Simulation summary

TiF3 (space group I41/a) / r2SCAN+U / current spin polarization along the optimal direction 0.0 % / maximal altermagnetic spin-splitting energy 0.00 eV / average altermagnetic spin splitting 0.000 eV / E(lowest non-altermagnetic order) − E(lowest altermagnetic order) -5.6 meV per magnetic atom
MgH(BH4) (space group P21) / r2SCAN meta-GGA / formation energy per atom -0.18 eV/atom
LiCoCrO3 (space group C2/m) / r2SCAN+U / total magnetic moment per atom 1.00 Bohr magnetons per atom
Na5V2F9 (space group Cm) / r2SCAN+U / volume per atom 13.4 Å3/atom